When Heusler DyCu2In is calculated with DFT (r2SCAN), the resistivity temperature coefficient α at 300 K is 0.35 % per K, the specific electrical resistance at 77 K is 3.3 μΩ cm, the resistivity of a 8 nm nanowire along the most favorable of the three axes at 300 K is 30 μΩ cm, the current-weighted average electron MFP ⟨ℓ⟩ at 300 K is 9.4 nm, the τ_Drude (300 K) is 12 fs and the Wiedemann–Franz estimate of κe at T = 300 K is 44 W/mK.